First-principles data

K2BaMnV2O8 (P-3m1), +1% biaxial strain in the (11-20) plane | PBEsol+U | maximum local spin moment: 4.584 μ_B
BeMnO2 (I-42d), on the lattice of BeMgO2 | DD-r²SCANH | maximum local spin moment: 4.515 μ_B
AmOCl (P4/nmm), +2.25% uniaxial strain along [110], other dimensions held | r2SCAN | maximum local spin moment: 6.011 μ_B
CeLi3Sb2 (P-3m1), +3.6% shear strain between [11-20] and [1-100] | r²SCAN+SOC | maximum local spin moment: 0.993 μ_B | largest absolute orbital contribution to an atom's magnetic moment: 0.206 μ_B